First-principles data

According to MACE-MPA-0 (machine-learned potential), ordered Sn0.5Si0.25Ge0.25O2 (Immm, #71) (remark: doubtful: the cell and its end members may not have kept one structure) has a mixing energy relative to SnGeO4 and SnSiO4 in the Immm structure of -10.62 meV atom⁻¹.